DFT results

- Si2CGe (space group P-4m2): GFN1-xTB (tight binding) density of states within about 0.2 eV of the Fermi level 0.158 states/eV per atom, mean Fermi velocity 2.907 10⁵ m/s